Simulation summary

LDA predicts that Nb3Ru6In2Ga (Immm) (remark: doubtful: it includes the strain energy of another functional's geometry) has an energy of mixing from NbRu2Ga and NbRu2In in the Fm-3m structure of 6.816 meV/atom.